First-principles data

Au₄ScTi in P4/mmm | r2SCAN meta-GGA (remark: the magnetic order is undecided) | magnetic moment 0.00 μ_B/atom
As₄Cs₃KSi₄Te₄ in P4̄3m | r2SCAN meta-GGA | magnetic moment 0.00 μ_B/atom
BaLaO₆Sn₂ in R32 | r2SCAN+rVV10 | magnetic moment 0.00 μ_B/atom
Ba3Ti3H2O7 in P4/mmm | r2SCAN meta-GGA (remark: the magnetic order is undecided) | magnetic moment 0.02 μ_B/atom
Al₄C₆Hf₃ in R3̄m | r2SCAN meta-GGA | magnetic moment 0.00 μ_B/atom
Hg2Zn3S5 in Imm2 | r2SCANh | magnetic moment 0.00 μ_B/atom
Au₃CuFe₄O₈ in R3̄m | r2SCAN+U (remark: the magnetic order is undecided) | magnetic moment 0.62 μ_B/atom
Ba₇C₆N₂₀O₁₅Si₁₂Sr₂ in P1 | PBE0 | magnetic moment 0.00 μ_B/atom
copper(II) selenide in F4̄3m | r2SCAN meta-GGA | magnetic moment 0.00 μ_B/atom
MgHgS2 in P-4m2 | r2SCAN meta-GGA | magnetic moment 0.00 μ_B/atom
MnTi3Cl8 in P-3m1 | r2SCAN+U+rVV10 | magnetic moment 0.17 μ_B/atom
Nb3P in I-4 | r2SCAN meta-GGA | magnetic moment 0.00 μ_B/atom